First-principles data

H-capped Si(111) with H bonded 1:1 to the top-layer Si atoms, C atom (in C9H24HfN3; bonded to 2 H, N and C; one of 3 alike) of the adsorbed product of the step Si-H* + Hf(NEtMe)4 → Si-Hf(NEtMe)3* + HNEtMe, adsorbed at a surface density of 0.87 × 10¹⁴ per cm²
functional: r²SCAN on r²SCAN+rVV10 geometries
remark: the product may have lower forms
Bader charge of C (ground state): 0.44 e
Bader charge of C (with the core hole, counting its charge): -0.73 e
adsorbate's gain of Bader electrons with the core hole (which overstates the charge transfer): 0.15

Ruddlesden-Popper Sr5Ti4O13, (001) film at -0.5% biaxial strain, space group Ccce, the ideal Ruddlesden-Popper cell's axes a ≤ b
functional: DFT-LDA
remark: the same calculation in r2SCAN+rVV10 missed its lab check; r2SCAN+rVV10 missed a lab check of how strain shifts anatase's soft mode
soft-mode frequency along a: 92 cm-1
soft-mode frequency along b: 92 cm-1
soft-mode frequency along c: 185 cm-1
soft-mode share of the ionic permittivity along a: 0.10
soft-mode share of the ionic permittivity along b: 0.10
soft-mode share of the ionic permittivity along c: 0.19

gas-phase DEA channel Bi(NH₂)₃ + e⁻ → Bi(NH₂)₂ + NH₂⁻
functional: r²SCAN-D4//ωB97X-D3(BJ)
remark: not checked against measurements
thermochemical threshold energy at 0 K: 1.82 eV

fluorine-for-selenium substitution paired with a neighbouring selenium vacancy within the same selenium sublayer of free-standing 1L 2H-WSe₂
functional: HSE06 hybrid DFT
remark: the same atoms are lower as another defect; such sites, shapes and spins missed their lab check
net spin moment (charge +1): 0.0 μB
distance from the F atom to its nearest neighbour, W (charge +1): 2.17 Å
Bader charge of the F atom (charge +1): -0.75 e
net spin moment (charge 0): 1 μB
distance from the F atom to its nearest neighbour, W (charge 0): 2.21 Å
Bader charge of the F atom (charge 0): -0.76 e

4H-silicon carbide, Ir substituting for Si (Ir(Si)), 4H host, defect with net charge +1 on the hexagonal silicon lattice site
functional: DFT (PBEsol)
remark: from a small supercell, whose images affect the defect strongly
distance from Ir to C (the 3 nearest C): 1.97 Å
distance from Ir to C (the 4th nearest C): 2.00 Å

dissociation of an adsorbed C6 chain into CCCCC* and C* on the Si-terminated NbSi₂(101̄2) surface, chain-C6: a chain of bare carbon atoms
functional: optB88-vdW//rev-vdW-DF2
remark: not checked against measurements
reaction energy (each species adsorbed separately): 0.72 eV

amorphous In-Ga-Zn-O (In:Ga:Zn = 1:3:2), Zn atom (bonded to 4 O; 3.16 Å from the defect) at interstitial H (charge -1; as a hydroxyl; nearest metals Zn at 2.4 Å, In at 2.7 Å, In at 2.8 Å, Ga at 2.8 Å and Ga at 3.0 Å)
functional: r2SCAN meta-GGA
remark: not checked against measurements; a learned potential made the glass; it may ionize in a larger cell; metals trap two of the electrons, and in HSE06 such forms are almost never as stable as charge +1; without the cell's charged background, about 0.2 eV higher per unit of positive charge; with the core hole its sign may differ
initial-state Zn 1s binding-energy shift (relative to its element's mean in the defect-free film): -0.04 eV
initial-state Zn 1s binding-energy shift (relative to the same atom without the defect): -0.04 eV

hydroxylated m-HfO₂(1̄11) slab with 2.3 singly coordinated and 2.3 bridge-bonded OH groups per nm² of surface, S atom (in ClOS; bonded to O and Cl, and to O of the surface) of reacted SOCl2 (split into ClOS (on Hf and O) and Cl (on Hf)), adsorbed at a surface density of 0.76 × 10¹⁴ per cm²
functional: HSE06 ΔSCF on r²SCAN+rVV10 geometries
remark: its lab check passed, but had no case like this; other products may be lower; less sure, as electrons probably drifted into a level that the hole pulls down
core-level S 2p3/2 binding energy (from the vacuum level of the adsorbate-free surface, calibrated to one measured line): 173.01 eV

gas-phase dissociative electron attachment e⁻ + OPh → Ph + O⁻, parent molecule: phenoxyl radical
functional: PBE0-D3(BJ)//ωB97X-D3(BJ)
remark: not checked against measurements
thermochemical threshold energy at 0 K: 4.07 eV

NiAl (Pm-3m), Ga on Ni's site, rich limits set by the pure elements or spontaneous vacancies, ignoring other compounds
functional: r2SCAN meta-GGA
remark: not checked against measurements
solution energy (Ni-rich, Ga from bulk Ga): 1.82 eV
solution energy (Al-rich, Ga from bulk Ga): 0.76 eV

bare Ru(0001) slab, tetrakis(dimethylamido)hafnium adsorbed on a full inhibitor layer of methanethiol (bound by MeSH → CH3S* + ½ H2; 6.3 per nm²), in-plane cell area 1.57 nm², pressure of the gas 10 Pa
functional: transition-state theory on optB88-vdW//r²SCAN+rVV10
remark: not checked against measurements; with estimated vibrations
log10 of the equilibrium fractional coverage by the intact molecule, ignoring reactions (250 °C): -7.8

h-BN (P63/mmc), Ti on B's site
functional: DD-RSH-CAM
remark: less sure for a partly filled d or f shell; this method missed its lab check
transition level above valence band (+1/0): 3.58 eV
transition level below conduction band (+1/0): 3.15 eV
transition level above valence band (0/-1): 5.41 eV
transition level below conduction band (0/-1): 1.32 eV

gaseous Ru(C2H4)⁻, doublet, anion of: (ethylene)ruthenium
functional: ωB97X-D3(BJ)
Hirshfeld charge on the Ru atom: -0.49 e
Hirshfeld charge on the ethylene ligand: -0.51 e
Hirshfeld spin population on the Ru atom: 1.05
Hirshfeld spin population on the ethylene ligand: -0.05

Cu(001)/Pca2_1-Hf₀.₅Zr₀.₅O₂(001)/Cu(001) junction in short circuit, 8-cation-layer film, cation-ordered, fcc Cu electrodes strained to the film's lattice, monodomain, sharp interfaces, polarization referenced to the cubic fluorite phase
functional: r²SCAN+rVV10
remark: not checked against measurements
lower principal strain of the electrode to fit the film (positive if tensile): -0.2 %
higher principal strain of the electrode to fit the film (positive if tensile): 3.9 %

gas-phase ion-pair formation e⁻ + Si(SiMe3)Cl3 → SiCl3⁻ + SiMe3⁺ + e⁻
functional: PBE0-D3(BJ)//ωB97X-D3(BJ)
remark: not checked against measurements
thermochemical threshold energy at 0 K: 6.91 eV

amorphous SiO2 with 4.1 OH per nm², etch step (*O)3Si(OH) + HF(g) → (*O)2SiF(OH) + *OH (HF breaking the Si-O back bond, with a neighbouring group of the surface as the proton's relay), at a site where one Si atom starts bonded to O at 1.59, O at 1.61, O at 1.64, O at 1.65 Å, 1.45 nm² cell
functional: transition-state theory on r²SCAN+rVV10
remark: this method missed its lab check on barriers; one patch of a glass that a learned potential made; one site of one small amorphous model; the surface is metastable, as it has a lower form
log10 of the rate of crossing the barrier in s⁻¹ (from the gas at 1 Torr, per free site, 250 °C): -0.3
log10 of the rate of crossing the barrier in s⁻¹ (from the gas at 1 Torr, per free site, 600 °C): 0.7
log10 of the rate constant of crossing the barrier in s⁻¹ (from the adsorbed state, 25 °C): -4.8
log10 of the rate constant of crossing the barrier in s⁻¹ (from the adsorbed state, 250 °C): 2.3
log10 of the rate constant of crossing the barrier in s⁻¹ (from the adsorbed state, 600 °C): 6.0

gas-phase reaction In(NEtMe) → In + NEtMe
functional: PBE0-D3(BJ)
remark: not checked against measurements; spin-orbit coupling is treated only roughly
bond dissociation enthalpy at 298 K: 232.3 kJ/mol
reaction entropy at 298 K and 1 bar: 131 J/(mol K)

a vacancy of Al paired with O in place of N at the 180° domain wall on (11-20) in wurtzite AlN, the armchair inversion boundary, charge -2, defect at (0.333, 0.667, 0) and (0.333, 0.667, -0.5) of the non-polar parent's cell, one defect per 107 Å² of wall, wall moving held flat
functional: LDA on r²SCAN+rVV10 geometries
remark: not checked against measurements
barrier for the same area of wall without the defect: 1.946 eV

gaseous chlorodimethylindium (InMe2Cl), Cl atom (bonded to In), isolated gas-phase molecule
functional: r²SCAN on r²SCAN+rVV10 geometries
Bader charge of Cl (ground state): -0.66 e
Bader charge of Cl (with the core hole, counting its charge): 0.09 e

PtF6 adsorbed on Si-terminated PtSi(011) (axes b < a < c)
functional: r²SCAN+rVV10//rev-vdW-DF2
remark: the same calculation in rev-vdW-DF2 missed its lab check; some starts fell apart, so it may be short-lived
adsorption energy (negative if bound): -7.24 eV
formation energy (against Pt(s), HF(g) and H2(g)): 1.54 eV

NaSnS₂ (R3̄m), geometry optimized at the r²SCAN level
functional: r²SCAN + Boltzmann transport with a constant mean free path
remark: not checked against measurements; the lattice has imaginary phonons at 295 K in one or more functionals
transverse orbital magnetoresistance Δρ/ρ (averaged over three axes, with field times mean free path at 100 T nm): 0.30 %
transverse orbital magnetoresistance Δρ/ρ (averaged over three axes, with field times mean free path at 1000 T nm): 18 %
longitudinal orbital magnetoresistance Δρ/ρ (averaged over three axes, with field times mean free path at 100 T nm): 0.22 %
longitudinal orbital magnetoresistance Δρ/ρ (averaged over three axes, with field times mean free path at 1000 T nm): 12 %

the third transition state in the aqueous cleavage of the Ge-O bond of Ge(OH)3-OGeH3 (a cluster model of GeO2) by H3PO4, 3 further explicit waters, etchant at 1 mol/L, associative path; at this point: Ge-O breaks
functional: ωB97M-V/SMD//B3LYP-D4
Ge-O Wiberg bond order (bond to the leaving group): 0.16
intrinsic atomic orbital charge on the central Ge: 1.76 e
intrinsic atomic orbital charge on the leaving O: -0.83 e

polar orthorhombic (Pca21) Hf₀.₂₅Zr₀.₇₅O₂ with Ce on 3.12% of the cation sites, σ = 0, single SQS configuration, Zr₂₄Hf₇CeO₆₄
functional: r2SCAN meta-GGA
mean static permittivity (at fixed strain): 25.5
static permittivity along the long axis a (at fixed strain): 21.8
static permittivity along b (at fixed strain): 27.5
static permittivity along the polar axis c (at fixed strain): 27.1

amorphous In-Ga-Zn oxide (In:Ga:Zn = 1:1:4), In atom (bonded to 5 O; 3.67 Å from the defect) at an O vacancy (charge +2; the missing O was bonded to 1 In and 3 Zn; nearest metals Zn at 2.4 Å, Zn at 2.4 Å, Zn at 2.4 Å, In at 2.6 Å and Zn at 3.1 Å)
functional: HSE06 on r²SCAN geometries
remark: such values missed their lab check, which had only other elements; a learned potential made the glass; includes a lasting rearrangement of the glass
quadrupole coupling C_Q of ¹¹⁵In: 212 MHz

bare Mo(110) vs. a-Ta₂O₅ (4.7 OH/nm²), initial uptake of MoCl5 after the inhibitor butylphosphonic acid (100 Pa; a full layer wherever it stays), precursor pressure of 10 Pa
functional: transition-state theory on optB88-vdW//r²SCAN+rVV10 (no better than guessing on published processes)
remark: r2SCAN+rVV10 missed its lab check on sticking probabilities; first steps on ideal surfaces, not a film's selectivity; one patch of a glass that a learned potential made; the limits are for a further step that takes 1 s or no time; the slab has a lower form; this approach missed its lab check on selectivity; uptake on Ta2O5 may be too high
lower limit of log10 of the uptake rate on Mo(110) over that on Ta2O5 (250 °C): -18.8
upper limit of log10 of the uptake rate on Mo(110) over that on Ta2O5 (250 °C): 20.0

Ti (P63/mmc), N migration by the interstitial mechanism, at the highest saddle for diffusion in three dimensions, N next to 6 Ti
functional: r2SCAN meta-GGA
Bader charge of N: -1.81 e
Bader volume of N: 12.2 Å³

bare W(110) slab, reaction [C2H3O2]* + HfCp(NMe2)3 → NMe2* + [C2H3O2]Hf(C5H5)(NMe2)2* (HfCp(NMe2)3 = (cyclopentadienyl)tris(dimethylamido)hafnium) at a full inhibitor layer of acetic acid (bound by AcOH → C2H3O2* + ½ H2; 7.4 per nm²), in-plane cell area 1.48 nm², pressure of the gas 10 Pa
functional: transition-state theory on rev-vdW-DF2//r²SCAN+rVV10
remark: not checked against measurements; from a constrained structure, not a true saddle; the final products' energy is unknown; with estimated vibrations
log10 of the net rate per site in s⁻¹, ignoring competing reactions (150 °C): -102.3
log10 of the net rate per site in s⁻¹, ignoring competing reactions (250 °C): -84.1
log10 of the net rate per site in s⁻¹, ignoring competing reactions (350 °C): -71.7

Cu₂Al₃ (P3̄m1)
functional: RPBE + Boltzmann transport
remark: the same calculation in r2SCAN missed its lab check
phonon-limited resistivity at 373 K (along a): 10.6 μΩ cm
phonon-limited resistivity at 373 K (along c): 12.8 μΩ cm
phonon-limited resistivity at 373 K (averaged over directions): 11.3 μΩ cm

wurtzite Al₀.₆₇Sc₀.₃₃N with 8.33% La on the cation sublattice, σ = 0, single SQS configuration, Al₂₈Sc₁₆La₄N₄₈
functional: r²SCAN+rVV10
effective coordination number of Al: 4.0
mean bond length of Al: 1.918 Å
effective coordination number of Sc: 4.0
mean bond length of Sc: 2.095 Å
effective coordination number of La: 4.0
mean bond length of La: 2.339 Å

gaseous trifluoroacetic acid (CF3COOH), O atom (bonded to C), isolated gas-phase molecule
functional: RPBE ΔSCF on r²SCAN+rVV10 geometries
core-level O 1s binding energy (from the vacuum level, calibrated to one measured line): 539.28 eV
core-level O 1s binding-energy shift (relative to O bonded to 2 H in gaseous H2O): -0.62 eV

H transfer to the surface, BH₂OC(CH₃)(CHC(CH₃)(O))* → BHOC(CH₃)(CHC(CH₃)(O))* + H*, on Cu(111)
functional: rev-vdW-DF2
remark: this method missed its lab check
activation barrier from the adsorbed reactant: 0.59 eV
energy of the transition state relative to the gas-phase reactant: 0.46 eV

gaseous InH(OMe), name: hydrido(methoxo)indium
functional: ωB97M-V//ωB97X-D3(BJ)
In 5p share of the orbital emptied by vertical ionization: 32 %
In 5s share of the orbital emptied by vertical ionization: 31 %
H 1s share of the orbital emptied by vertical ionization: 16 %
O 2p share of the orbital emptied by vertical ionization: 14 %
share of the orbital emptied by vertical ionization that lies outside the free atoms' occupied shells: 7 %
root-mean-square radius of the orbital emptied by vertical ionization: 1.9 Å